a-HfO2 surface, F surface density 6.7 nm⁻², top Hf atom (originally bonded to 5 F and 1 O) carrying 3 HCOO (the surface has 3 F fewer), 1.19 nm² surface cell; r2SCAN+rVV10 (remark: a state may be metastable; one patch of a glass that a learned potential made; the surface is metastable, as it has a lower form); atoms-in-molecules (AIM) Bader charge of Hf 2.81 e; overall QTAIM (Bader) charge of the ligands -2.21 e; outward movement of the Hf atom 0.07 Å; shortest bond length between the Hf atom and the surface 1.94 Å; N_b(Hf–surface), remaining 4
fluorine-terminated m-HfO2(-111) with a F surface density of 18.3 nm⁻², top Hf atom (originally bonded to already come out onto the surface, 6.3 Å from its site, and has 6 F) carrying 4 Br (the surface has 4 F fewer), rebuilt surface structure, A_cell = 1.31 nm²; r2SCAN+rVV10 (remark: a state may be metastable; the surface has many rebuilt forms, and lower ones may exist; the surface is metastable, as it has a lower form); atoms-in-molecules (AIM) Bader charge of Hf 2.42 e; overall QTAIM (Bader) charge of the ligands -2.28 e; outward movement of the Hf atom 0.16 Å; shortest bond length between the Hf atom and the surface 2.18 Å; N_b(Hf–surface), remaining 2